Computed values

Task: estimate the RPBE//r²SCAN+rVV10 result for the reaction C12H28NSi* + H2 → SiMe2(nOct)(NMe2) + H* at a full inhibitor layer of (dimethylamino)dimethyl(octyl)silane (bound by SiMe2(nOct)(NMe2) → SiC12H28N* + ½ H2; 1.1 per nm²) on clean (100) surface of TiN (1.78 nm² cell) (remark: r2SCAN+rVV10 missed its lab check on layers' densities and losses; crowded by its periodic images; the reference surface relaxed to a lower form).
Answer: Ea from the adsorbed state 0.90 eV and ΔE‡ relative to the separated reactants 1.18 eV

Task: estimate the transition-state theory on HSE06-D3(BJ)//r²SCAN+rVV10 result for (1-ethyl-1,4-cyclohexadiene)(ethylbenzene)ruthenium adsorbed on SiO2 (amorphous, 4.1 surface F per nm²) (1.45 nm² cell, gas at 10 Pa) (remark: not checked against measurements; crowded by its periodic images; one patch of a glass that a learned potential made; the slab has a lower form).
Answer: log10(equilibrium coverage) of the molecularly adsorbed species at 250 °C, as a fraction of sites and with reactions neglected -5.9

Q: What does transition-state theory on HSE06-D3(BJ)//r²SCAN+rVV10 give for the reaction O-H* + Ru(dmpd)2 → O-Ru(dmpd)* + Hdmpd (Ru(dmpd)2 = bis(2,4-dimethylpentadienyl)ruthenium) on amorphous Al2O3 with 7.2 OH/nm² (2.22 nm² cell, gas at 10 Pa) (remark: r2SCAN+rVV10 missed its lab check on sticking probabilities; a lower path may exist; one patch of a glass that a learned potential made; the saddle may be that of another motion; the slab has a lower form)?
A: The Arrhenius Ea of the reaction from the adsorbed state at 250 °C is 1.44 eV, the log10[k(250 °C)/s⁻¹] for the adsorbed precursor state reacting is -1.9, the decadic logarithm of the reverse reaction rate constant, k in s⁻¹, at 250 °C is 8.7 and the lg of the reactive collision probability at the surface at 250 °C is -8.5.

Task: estimate the transition-state theory on r²SCAN+rVV10 result for the reaction Hf(NMe2)4 → Hf(NMe2)3* + NMe2* (Hf(NMe2)4 = tetrakis(dimethylamido)hafnium) at a full inhibitor layer of aniline (bound by aniline → C6H6N* + ½ H2; 3.7 per nm²) on Cu(110) (clean surface) (1.08 nm² cell, gas at 10 Pa) (remark: not checked against measurements; an unconfirmed saddle; with estimated vibrations).
Answer: log10 of the prefactor of the reaction from the adsorbed state in s⁻¹ at 250 °C 9.9 and log10[k(250 °C)/s⁻¹] for the adsorbed precursor state reacting -12.6

Task: estimate the r²SCAN+rVV10 result for the reaction Hf(NMe2)4 → HfC8H24N4(H)* (in which the surface's O-H bond parts, with what it took from the surface in brackets; Hf(NMe2)4 = tetrakis(dimethylamido)hafnium) at a full inhibitor layer of pinacolborane (bound by HBpin + H* → BC6H12O2* + H2; 3.3 per nm²), less one molecule per cell, on amorphous HfO2 with 6.7 OH per nm² (1.19 nm² cell) (remark: one patch of a glass that a learned potential made).
Answer: Bader charge of the reacting O atom at the transition state -1.31 e, Bader charge of the reacting H atom at the transition state 0.58 e and Bader charge of the reacting N atom at the transition state -1.17 e

Q: What does r²SCAN+rVV10 give for tetrakis(dimethylamido)molybdenum adsorbed on a full inhibitor layer of butanethiol (bound by BuSH → C4H9S* + ½ H2; 6.1 per nm²) on bare W(110) (1.48 nm² cell)?
A: The closest H···H contact between the adsorbed molecule and the inhibitor layer is 2.27 angstrom, the height of the precursor Mo atom above the topmost heavy atom of the undisturbed layer is 4.4 angstrom and the Bader net charge of the adsorbate is 0.03 e.

Q: What does HSE06-D3(BJ)//r²SCAN+rVV10 give for the reaction O-H* + Ru(EtCp)2 → O-Ru(EtCp)* + EtCpH (Ru(EtCp)2 = bis(ethylcyclopentadienyl)ruthenium) at a full inhibitor layer of (dimethylamino)trimethylsilane (bound by SiMe3(NMe2) + H* → SiC3H9* + C2H7N; 2.7 per nm²), less one molecule per cell, on a-MoO3 with 4.1 OH/nm² (Mo native oxide model) (1.46 nm² cell) (remark: not checked against measurements; one patch of a glass that a learned potential made)?
A: The reaction energy from the separated reactants to the adsorbed products is 0.21 eV and the reaction energy to the fully separated products, referenced to the separated reactants is 1.60 eV.

Q: What does optB88-vdW//r²SCAN+rVV10 give for the reaction Ru(tmm)(CO)3 → Ru(tmm)(CO)2* + CO (Ru(tmm)(CO)3 = tricarbonyl(trimethylenemethane)ruthenium) at a full inhibitor layer of (dimethylamino)trimethylsilane (bound by SiMe3(NMe2) + H* → SiC3H9* + C2H7N; 2.3 per nm²) on hydroxylated rutile SnO2 (110) slab with 4.7 terminal OH/nm² and 4.7 bridging OH/nm² (1.29 nm² cell) (remark: not checked against measurements; from a constrained structure, not a true saddle; sensitive to the slab's thickness)?
A: The ΔE‡ relative to the separated reactants is 3.74 eV, the Ea from the adsorbed state is 4.26 eV and the change in transition-state energy on inhibition, inhibited minus uninhibited, most favourable site on each surface is 2.86 eV.

Q: What does transition-state theory on r²SCAN+rVV10 give for the reaction Mo(cht)(CO)2* + H2 → Mo(cht)(CO)2(H2) (which leaves the surface) on Cu2O(100) with 5.6 bridging OH per nm² (a model of copper's native oxide), carrying the product of Mo(cht)(CO)3 → Mo(cht)(CO)2* + CO (1.43 nm² cell, gas at 10 Pa) (remark: not checked against measurements; the reference surface relaxed to a lower form)?
A: The Arrhenius Ea of the reaction from the adsorbed state at 250 °C is 0.88 eV, the log10 of the prefactor of the reaction from the adsorbed state in s⁻¹ at 250 °C is 11.6, the log10[k(250 °C)/s⁻¹] for the adsorbed precursor state reacting is 3.1, the decadic logarithm of the reverse reaction rate constant, k in s⁻¹, at 250 °C is 9.1, the Arrhenius activation energy for desorption of the gaseous product at 250 °C is 0.69 eV and the log10 of the prefactor of desorption of the gaseous product in s⁻¹ at 250 °C is 17.6.

Q: What does r²SCAN+rVV10 give for the reaction C2H5O* + H2O → EtOH + OH* at a full inhibitor layer of ethanol (bound by EtOH + OH* → C2H5O* + H2O; 5.7 per nm²) on wurtzite CoO(0001) with 5.7 bridging OH per nm² (a model of cobalt's native oxide) (1.40 nm² cell) (remark: the reference surface relaxed to a lower form)?
A: The zero-point energy of the transition state less that of the separated reactants is 0.07 eV.

Task: estimate the transition-state theory on optB88-vdW//r²SCAN+rVV10 result for bis(ethylcyclopentadienyl)ruthenium adsorbed on H-terminated Ge(100)-(2×1), one H per surface dimer atom (1.28 nm² cell, gas at 10 Pa) (remark: not checked against measurements).
Answer: log10(equilibrium coverage) of the molecularly adsorbed species at 250 °C, as a fraction of sites and with reactions neglected -5.9

Q: What does RPBE//r²SCAN+rVV10 give for an inhibitor layer of aniline (bound by aniline → C6H6N* + ½ H2) on bare Ta(110) (1.23 nm² cell) (remark: r2SCAN+rVV10 missed its lab check on layers' densities and losses)?
A: The maximum coverage before sites run out or added molecules gain over 2.0 eV less than the first is 2.4 molecules per nm².